DFT results

Calculations on CHC/Ru(10-15) with rev-vdW-DF2 (remark: this method missed its lab check) yield a formation energy relative to CH4(g) and H2(g) of 1.29 eV.